Simulation summary

SiH2I2* decomposition to SiHI2* + H* over Co/Si-terminated CoSi(100) with 13.7 atoms/nm² of predeposited silicon (surface cell area 1.17 nm²) was studied in r²SCAN+rVV10//rev-vdW-DF2 (remark: the same calculation in rev-vdW-DF2 missed its lab check on clean surfaces' barriers; the slab's lower magnetic state isn't used), where its activation barrier from the adsorbed reactant equals 0.39 eV, its reverse activation barrier from the separately adsorbed products equals 1.47 eV and its energy of the transition state relative to the gas-phase reactant equals -0.22 eV.